DFT results

DFT (PBEsol) gives AgMgCl3 [P2_1/m] a unit-cell parameter a of 7.062 Å, a cell parameter along the b axis of 3.712 Å and a lattice parameter c of 8.919 Å.
r2SCAN meta-GGA predicts that FrK2As [Fm-3m] has a unit-cell parameter a of 8.377 Å, a density of 4.250 g/cc, an avg. NN distance rNN of 3.627 Å and a separation of the closest pair of atoms of 3.627 Å.
r2SCAN meta-GGA gives a Ga dopant on a B site (GaB) (site 1 of 2) in Fe2NbTaB2 [Amm2] (1 in 10) a unit-cell parameter a of 3.119 Å, a cell parameter along the b axis of 3.259 Å, a lattice parameter c of 14.02 Å, an average distance from the impurity site to the 2 nearest atoms of 2.057 Å and a volume change per atom of 3.308 %.
r2SCAN meta-GGA predicts that Sn substituting for As in RbK2Cu3As2 [R-3m] (1 in 8) has a unit-cell parameter a of 5.836 Å, a lattice parameter c of 20.87 Å, an average distance from the impurity site to the 3 nearest atoms of 2.543 Å and a volume change per atom of 2.454 %.
r2SCAN meta-GGA gives Mo substituting for Zn (site 2 of 4) in 8H-ZnS [P63mc] (1 in 24) a unit-cell parameter a of 3.814 Å, a lattice parameter c of 24.95 Å, an average distance from the impurity site to the 4 nearest atoms of 2.347 Å and a volume change per atom of 0.357 %.
r2SCAN meta-GGA gives PtRhV6 [Pm-3] a unit-cell parameter a of 4.765 Å.
r2SCAN meta-GGA predicts that Nb substituting for Ge in MgGeP2 [I-42d] (1 in 8) has a unit-cell parameter a of 5.750 Å, a lattice parameter c of 10.77 Å, an average distance from the impurity site to the 4 nearest atoms of 2.405 Å and a volume change per atom of 1.187 %.
HSE06 hybrid DFT predicts that SnHfGe2O8 [C2/m] has a unit-cell parameter a of 9.224 Å, a cell parameter along the b axis of 6.083 Å and a lattice parameter c of 4.611 Å.
r²SCAN+D3(BJ) gives an I dopant on a S site (IS) (site 1 of 4) in AsTeS2 [P1] (12.5% I) a unit-cell parameter a of 4.294 Å, a cell parameter along the b axis of 5.858 Å, a lattice parameter c of 9.008 Å, an average distance from the impurity site to the 2 nearest atoms of 2.961 Å and a volume change per atom of -5.709 %.
r²SCAN+D3(BJ) predicts that a P dopant on a Se site (PSe) (6-fold site) in Bi8Se3 [C2/m] (1 in 9) has a unit-cell parameter a of 7.520 Å, a cell parameter along the b axis of 4.314 Å, a lattice parameter c of 21.88 Å, an average distance from the impurity site to the 6 nearest atoms of 2.949 Å and a volume change per atom of -0.696 %.
DFT (PBEsol) predicts that Al3NiCo3 [R3m] has a unit-cell parameter a of 2.638 Å, a lattice parameter c of 41.79 Å, a density of 6.258 g/cc, an avg. NN distance rNN of 2.439 Å and a separation of the closest pair of atoms of 2.427 Å.
DFT (PBEsol) predicts that WHfMn2O8 [Cmmm] (remark: not the ground state) has a unit-cell parameter a of 6.487 Å, a cell parameter along the b axis of 6.977 Å and a lattice parameter c of 5.971 Å.
r2SCAN meta-GGA predicts that a S dopant on an O site (SO) (next to 1 Ti) in Ti2ZrBa3O9 [Amm2] (1 in 18) has a unit-cell parameter a of 12.03 Å, a cell parameter along the b axis of 5.972 Å, a lattice parameter c of 6.005 Å, an average distance from the impurity site to its closest neighbour of 2.347 Å and a volume change per atom of 4.318 %.
r2SCAN meta-GGA predicts that NbTi3Zr2N6 [Pm] has a unit-cell parameter a of 5.383 Å, a cell parameter along the b axis of 3.095 Å and a lattice parameter c of 7.625 Å.
r2SCAN meta-GGA predicts that a Lu dopant on a Sc site (LuSc) (site 2 of 2) in Sc4ZnC2Bi [P-6m2] (1 in 16) has a unit-cell parameter a of 3.392 Å, a lattice parameter c of 14.59 Å, an average distance from the impurity site to the 3 nearest atoms of 2.461 Å and a volume change per atom of 0.547 %.
r2SCAN meta-GGA gives a N dopant on an O site (NO) in NbHfSrBaO6 [F-43m] (1 in 24) a unit-cell parameter a of 8.222 Å, an average distance from the impurity site to the 2 nearest atoms of 2.004 Å and a volume change per atom of 0.180 %.